First-principles data

DFT-PBEsol predicts that Ag4SSe3 (#6) (remark: doubtful: the cell and its end members may not have kept one structure) has an enthalpy of mixing ΔH_mix from the C2/m end members AgSe and AgS of 3.358 meV/atom.